- gas-phase dissociative ionization e⁻ + WO2(OMe) → WO(OMe) + O⁺ + 2 e⁻: CCSD(T)//ωB97X-D3(BJ) (remark: not checked against measurements; a large triples correction) thermochemical threshold at 0 K 20.73 eV
- SbOF⁺ formation from gas-phase SbOF2 (e⁻ + SbOF2 → SbOF⁺ + F + 2e⁻): ωB97M-V//ωB97X-D3(BJ) (remark: not checked against measurements) thermochemical threshold at 0 K 13.34 eV
- loss of Cl⁻ from TiCl3(NSi2H6) on gas-phase electron attachment to leave neutral TiCl2(NSi2H6): B2GP-PLYP-D3(BJ)//ωB97X-D3(BJ) (remark: not checked against measurements) thermochemical threshold at 0 K 0.74 eV
- F⁻ formation from gaseous RuF4 by electron-induced ion-pair dissociation, leaving RuF3⁺: PBE0-D3(BJ)//ωB97X-D3(BJ) (remark: not checked against measurements; a ground state's spin is unsure) thermochemical threshold at 0 K 10.84 eV
- electron-impact ion-pair formation from gas-phase Zn(NCO) giving Zn⁺ + NCO⁻: B2GP-PLYP-D3(BJ)//ωB97X-D3(BJ) (remark: not checked against measurements) thermochemical threshold at 0 K 7.76 eV
- gas-phase dissociative ionization e⁻ + Ni(OH)(Me-amd) → Ni(Me-amd)⁺ + OH + 2 e⁻, Me-amd: N,N'-dimethylacetamidinato: r2SCAN-D4//ωB97X-D3(BJ) (remark: not checked against measurements) thermochemical threshold at 0 K 10.18 eV
- gas-phase dissociative ionization e⁻ + YCl2(OMe) → YCl2⁺ + OCH3 + 2 e⁻: r2SCAN-D4//ωB97X-D3(BJ) (remark: not checked against measurements) thermochemical threshold at 0 K 11.38 eV
- gas-phase dissociative ionization e⁻ + Hf(NMe2)(OH)2 → Hf(NMe2)(OH) + OH⁺ + 2 e⁻: CCSD(T)//ωB97X-D3(BJ) (remark: not checked against measurements) thermochemical threshold at 0 K 18.31 eV
- gas-phase dissociative electron attachment e⁻ + SiMe2F → SiMeF⁻ + CH3: r2SCAN-D4//ωB97X-D3(BJ) (remark: not checked against measurements) thermochemical threshold at 0 K 1.89 eV
- Cl atom elimination from SnHCl3 upon gas-phase electron capture to leave the SnHCl2⁻ anion: PBE0-D3(BJ)//ωB97X-D3(BJ) (remark: not checked against measurements) thermochemical threshold at 0 K 0.51 eV
- gas-phase dissociative ionization e⁻ + EtCpH → C6H7⁺ (SMILES [CH2]C1=CC=CC1) + CH3 + 2 e⁻, parent molecule: 1-ethylcyclopentadiene: CCSD(T)//ωB97X-D3(BJ) thermochemical threshold at 0 K 9.94 eV
- loss of F⁻ from CoOF2 on gas-phase electron attachment to leave neutral CoOF: B2GP-PLYP-D3(BJ)//ωB97X-D3(BJ) (remark: not checked against measurements) thermochemical threshold at 0 K -0.20 eV
- gas-phase dissociative electron attachment e⁻ + ZnMe(OH) → ZnMe⁻ + OH: B2GP-PLYP-D3(BJ)//ωB97X-D3(BJ) (remark: not checked against measurements) thermochemical threshold at 0 K 3.59 eV
- gas-phase DEA channel Mo(PF3)2 + e⁻ → Mo(PF3) + PF3⁻: r2SCAN-D4//ωB97X-D3(BJ) (remark: not checked against measurements; a ground state's spin is unsure) thermochemical threshold at 0 K 1.81 eV
- CuCl⁻ production from (CuCl)2(g) by electron attachment with loss of neutral CuCl: r2SCAN-D4//ωB97X-D3(BJ) (remark: not checked against measurements) thermochemical threshold at 0 K 0.81 eV
- gas-phase dissociative electron attachment e⁻ + EtCOMe → CH3C(O)CH2 + CH3⁻, parent molecule: 2-butanone: PBE0-D3(BJ)//ωB97X-D3(BJ) (remark: not checked against measurements) thermochemical threshold at 0 K 3.55 eV
- F⁻ formation from gaseous GeHF2Cl by electron-induced ion-pair dissociation, leaving GeHFCl⁺: B2GP-PLYP-D3(BJ)//ωB97X-D3(BJ) (remark: not checked against measurements) thermochemical threshold at 0 K 10.51 eV
- the gas-phase ion-pair formation e⁻ + AlMeCl2 → AlMeCl⁺ + Cl⁻ + e⁻: r2SCAN-D4//ωB97X-D3(BJ) (remark: not checked against measurements) thermochemical threshold at 0 K 8.52 eV
- gas-phase dissociative electron attachment e⁻ + SbH2(OiPr) → SbH2⁻ + OiPr: B2GP-PLYP-D3(BJ)//ωB97X-D3(BJ) (remark: not checked against measurements) thermochemical threshold at 0 K 1.57 eV
- gas-phase dissociative attachment (e + ZrH3(SH) → SH + ZrH3⁻): r2SCAN-D4//ωB97X-D3(BJ) (remark: not checked against measurements; a ground state's spin is unsure) thermochemical threshold at 0 K 3.18 eV
- ionizing electron–GaCl(NH2)2 collision in the gas phase that yields the GaCl(NH2) cation, a neutral NH2 fragment and 2 free electrons: PBE0-D3(BJ)//ωB97X-D3(BJ) (remark: not checked against measurements) thermochemical threshold at 0 K 11.10 eV
- gas-phase ion-pair formation e⁻ + Ta(O)Me3 → Ta(O)Me2⁺ + CH3⁻ + e⁻: r2SCAN-D4//ωB97X-D3(BJ) (remark: not checked against measurements) thermochemical threshold at 0 K 10.72 eV
- H⁻ formation from gaseous SO(OH)2 by electron-induced ion-pair dissociation, leaving SO2(OH)⁺, parent molecule: sulfurous acid: r2SCAN-D4//ωB97X-D3(BJ) (remark: not checked against measurements) thermochemical threshold at 0 K 12.34 eV
- loss of neutral NH2 on electron ionization of gas-phase In(NH2) to leave In⁺ and 2 free electrons: CCSD(T)//ωB97X-D3(BJ) (remark: not checked against measurements) thermochemical threshold at 0 K 8.81 eV
- gas-phase DEA channel VO2(OH) + e⁻ → VO2 + OH⁻: B2GP-PLYP-D3(BJ)//ωB97X-D3(BJ) (remark: not checked against measurements) thermochemical threshold at 0 K 3.30 eV
- gas-phase ion-pair formation e⁻ + Sn(allyl)Me3 → Sn(allyl)Me2⁺ + CH3⁻ + e⁻: PBE0-D3(BJ)//ωB97X-D3(BJ) (remark: not checked against measurements) thermochemical threshold at 0 K 9.00 eV
- O atom elimination from CrO3 upon gas-phase electron capture to leave the CrO2⁻ anion: ωB97M-V//ωB97X-D3(BJ) (remark: not checked against measurements; unsure, as CCSD(T) disagrees; the double hybrid and the other functionals disagree) thermochemical threshold at 0 K 1.41 eV
- the gas-phase dissociative ionization e⁻ + ZnMe(NHMe) → ZnMe⁺ + NHMe + 2 e⁻: r2SCAN-D4//ωB97X-D3(BJ) (remark: not checked against measurements) thermochemical threshold at 0 K 10.48 eV
- the gas-phase dissociative ionization e⁻ + InMe2(nPr) → InMe2⁺ + nPr + 2 e⁻: r2SCAN-D4//ωB97X-D3(BJ) (remark: not checked against measurements) thermochemical threshold at 0 K 8.12 eV
- electron-impact ion-pair formation of Ca⁺ and S⁻ from gas-phase CaS: B2GP-PLYP-D3(BJ)//ωB97X-D3(BJ) (remark: not checked against measurements) thermochemical threshold at 0 K 7.21 eV
- gas-phase dissociative electron attachment e⁻ + SiH3(iPr-amd) → SiH2(iPr-amd)⁻ (rearranged) + H, iPr-amd: N,N'-diisopropylacetamidinato: B2GP-PLYP-D3(BJ)//ωB97X-D3(BJ) (remark: not checked against measurements) thermochemical threshold at 0 K 2.39 eV
- the gas-phase dissociative electron attachment e⁻ + YHEt2 → YEt2 + H⁻: r2SCAN-D4//ωB97X-D3(BJ) (remark: not checked against measurements) thermochemical threshold at 0 K 2.35 eV